GFN1-xTB (tight binding) predicts that B5N2P2As (space group I-4m2) has an average volume per atom of 9.7 Å³/atom.

rev-vdW-DF2 predicts that NaYIn2Cl6 (space group R3) has an average volume per atom of 28.7 Å³/atom.

PET-OMat-S (machine-learned potential) gives NbRhNi (space group P6_3/mmc) an average volume per atom of 14.3 Å³/atom.

r²SCAN gives SbAlO3 (space group Pm-3m) an average volume per atom of 10.3 Å³/atom.